Q: What does r2SCAN give for a neutral vacant O site in Si5O25As6 (R-3)?
A: The change in net magnetic moment per vacancy is 0.00 μB.

Task: estimate the r2SCANh result for a neutral vacant O site in sodium molybdate (Fd-3m).
Answer: change in net magnetic moment per vacancy 0.00 μB

Q: What does r2SCAN give for a neutral vacant N site in Pa2N3F (P42/mcm)?
A: The change in net magnetic moment per vacancy is 0.00 μB.

Q: What does r2SCAN+U give for a neutral vacant O site in NaCa5Cr4Si5O24As (I-4c2)?
A: The change in net magnetic moment per vacancy is 0.00 μB.

Task: estimate the r2SCAN result for a neutral N vacancy in Ti12Mo4N15 (P4/mmm).
Answer: change in net magnetic moment per vacancy 0.00 μB

Task: estimate the r2SCAN+U result for a neutral O vacancy in LiCrSiO4 (Cmcm).
Answer: change in net magnetic moment per vacancy 0.00 μB

Q: What does r2SCAN give for a neutral O vacancy in Nb36O37 (Cmmm)?
A: The change in net magnetic moment per vacancy is 0.00 μB.

Q: What does r2SCAN give for a neutral vacant N site in WZr15O9N16 (R3)?
A: The change in net magnetic moment per vacancy is 0.00 μB.

Task: estimate the r2SCAN result for a neutral vacant O site in SbB4As3O16 (P-4).
Answer: change in net magnetic moment per vacancy 0.00 μB

Q: What does r2SCAN give for a neutral vacant Ge site in Al2MgGeAs4 (I-42m)?
A: The change in net magnetic moment per vacancy is 0.00 μB.

Task: estimate the r2SCAN result for a neutral vacant S site in CaBa3NaSiS4 (I-4).
Answer: change in net magnetic moment per vacancy 0.85 μB

Task: estimate the r2SCAN result for a neutral vacant N site in ZrSi2N4 (P-3m1).
Answer: change in net magnetic moment per vacancy 1.06 μB

Task: estimate the r2SCAN+rVV10 result for a neutral vacant Te site in Mn2ZnCdTe4 (I-42m).
Answer: change in net magnetic moment per vacancy 0.00 μB

Task: estimate the r2SCAN+rVV10 result for a neutral vacant S site in IrRuSbTeS2 (P21).
Answer: change in net magnetic moment per vacancy 0.00 μB

Q: What does r2SCAN give for a neutral Nd vacancy in NdOsGeSi2 (I4mm) (remark: 4f moments left out)?
A: The change in net magnetic moment per vacancy is 0.00 μB.

Q: What does r2SCAN+rVV10 give for a neutral vacant Te site in Sr11Sb4Te5 (Cc)?
A: The change in net magnetic moment per vacancy is 0.00 μB.

Task: estimate the HSE06 result for a neutral vacant O site in LuAG (lutetium aluminum garnet).
Answer: change in net magnetic moment per vacancy 0.00 μB

Q: What does r2SCAN give for a neutral vacant O site in wolframite-type nickel molybdate?
A: The change in net magnetic moment per vacancy is 0.06 μB.

Task: estimate the r2SCAN+U+rVV10 result for a neutral O vacancy in CoSc2O4 (Fd-3m).
Answer: change in net magnetic moment per vacancy 0.00 μB

Q: What does r2SCAN give for a neutral vacant Cu site in Cu3Se2S (Cmcm)?
A: The change in net magnetic moment per vacancy is 0.00 μB.

Q: What does r2SCAN give for a neutral vacant O site in TiGe2O6 (Pnnm) (remark: unsure)?
A: The change in net magnetic moment per vacancy is 0.00 μB.

Task: estimate the r2SCAN result for a neutral vacant Ag site in In2CuAgSe4 (I-4).
Answer: change in net magnetic moment per vacancy 0.00 μB

Task: estimate the r2SCAN result for a neutral vacant Zr site in AlAg2Zr2 (I4/mmm).
Answer: change in net magnetic moment per vacancy 0.00 μB

Q: What does r2SCAN give for a neutral vacant N site in Cr3Mg2N5 (Cmc21)?
A: The change in net magnetic moment per vacancy is 1 μB.